First-principles data

Compound  Space group  Theory  Mean distance from In to its 7 nearest neighbours [Å]
In3BiTa4O16  P1  DFT (r2SCAN)  2.332